scalar-relativistic MP2 gives a two-atom system of uncharged Ag and I in free space (lowest state identified, spin-unrestricted SCF) (remark: less sure, as one determinant describes the pair poorly; unlike r2SCAN's) a net number of unpaired spins (0.9 Å apart) of 2.
r2SCAN+rVV10 gives one Al atom on suspended single-layer 1H-WSe₂ with a vacancy cluster of one W plus three nearest-neighbour Se atoms, cut from the top face (binding site reached from above, in-plane periodic sheet, 77 atoms per cell excluding the adatom) a highest filled level relative to the vacuum (on the atom's side) of -4.90 eV and a lowest empty level relative to the vacuum (on the atom's side) of -4.50 eV.
RPBE//rev-vdW-DF2 gives SiHBr(a) → SiH(a) + Br(a) on the Si-terminated (112) face of the tetragonal polymorph of WSi₂ (remark: the surface itself rearranges) an activation barrier from the adsorbed reactant of 0.15 eV.
transition-state theory with Eckart tunneling on PW6B95-D3(BJ)//ωB97X-D3(BJ) gives the gas-phase reaction CoCp(CO) + C6H5OH → CoH(OC6H5)Cp(CO) (second reactant: a molecular model of a phenolic hydroxyl; surface modeled: an oxidised carbon mask, or a resist) (remark: not checked against measurements; needs a change of spin, so may be far slower) a log10 of the rate constant in cm³ molecule⁻¹ s⁻¹ (100 °C, singlet path, high-pressure limit) of -30.0, a log10 of the rate constant in cm³ molecule⁻¹ s⁻¹ (200 °C, singlet path, high-pressure limit) of -27.2, a log10 of the rate constant in cm³ molecule⁻¹ s⁻¹ (300 °C, singlet path, high-pressure limit) of -25.4 and a log10 of the rate constant in cm³ molecule⁻¹ s⁻¹ (400 °C, singlet path, high-pressure limit) of -24.0.
harmonic transition-state theory on RPBE//rev-vdW-DF2 gives the decomposition of adsorbed Ti(CH₃C(CH₂)CH₃)F₃ into adsorbed TiF₃ and adsorbed CH₃C(CH₂)CH₃ on the Al-terminated (110) surface of Al₃Ti (remark: no saddle was found on the path) a log10 of the forward rate constant in s⁻¹ (200 °C) of 13.0, a log10 of the forward rate constant in s⁻¹ (300 °C) of 13.1, a log10 of the forward rate constant in s⁻¹ (400 °C) of 13.1 and a log10 of the backward rate constant in s⁻¹ (300 °C, per site at unit coverages) of 11.5.
rev-vdW-DF2 predicts that the reaction MoOI2* → MoOI* + I* on Si-terminated Mo3Si(110) has a Mo-I distance in the transition state (breaking bond) of 4.08 Å, a magnitude of the transition state's imaginary frequency (rigid slab) of 30 cm-1, a net Bader charge on the adsorbate in the transition state of -1.46 e and a zero-point correction to the forward barrier of -0.01 eV.
ωB97M-V with measured sublimation enthalpies and rev-vdW-DF2's formation energy of the solid gives the reaction 11/2 AlH3(N(CH3)3)(g) + TaF5(g) → Al3Ta(s) + 5/2 AlHF2(g) + 11/2 N(CH3)3(g) + 7 H2(g) (remark: this method missed its lab check) a reaction enthalpy at 298 K of -1.13 eV.
r2SCAN + spin-orbit coupling predicts that Rh3Te4 [C2/m] (r2SCAN structure, axes b < c < a) has a mean Fermi velocity of 4.78 ×10⁵ m/s.
PBEsol on HSE06 geometries predicts that the O_C-V_Si associate in 4H-SiC [P6₃mc] (4H polytype, charge -1, spin 1/2, on the hexagonal site of C and the quasi-cubic site of Si, about C1 symmetry, nucleus: C with 3 Si at 1.78 to 1.80 Å, 3.33 Å from the atom with the most spin) has an isotropic ¹³C hyperfine coupling a of 12.4 MHz, an axial ¹³C hyperfine coupling b (A∥ = a + 2b) of 4.27 MHz and a net spin on the atom (in its Voronoi cell) of 0.049 electrons.
ωB97M-V//ωB97X-D3(BJ) predicts that the loss of H⁻ from SnH(CF₃) on gas-phase electron attachment to leave neutral Sn(CF₃) (remark: not checked against measurements) has a thermochemical threshold energy at 0 K of 1.83 eV.
PBEsol ΔSCF on r2SCAN+rVV10 geometries predicts that a Mo atom (in C4MoO4; bonded to 4 C and O, and to 4 Rh of the surface) of reacted Mo(CO)6 (split into C4MoO4 (on Rh) and 2 × CO (on Rh)) on adsorbate-free Rh (111) facet (adsorption density 1.01 nm⁻²) (remark: not checked against measurements; other products may be lower; less sure for a transition metal in a compound) has a core-level Mo 3d5/2 binding-energy shift (relative to Mo bonded to 6 C in gaseous hexacarbonylmolybdenum, after adding the adsorbate-free surface's work function) of -2.02 eV.
r2SCAN+rVV10 gives the band of the skeletal bend at C bonded to C and three F (mixed with the skeletal bend at Hf bonded to seven O; skeletal bend at C bonded to C and two O; the 4th highest in wavenumber of 4 such; one mode per cell) at the reacting site after the step OH* + CF3COOH → O2CCF3* + H2O on HfO₂(-111) (monoclinic, hydroxylated, terminal OH 2.3/nm², bridging OH 2.3/nm²) (1.3 nm² per periodic cell) (remark: not checked against measurements; the product may have lower forms) an infrared intensity (per cell, field normal to the surface) of 0.0 km/mol.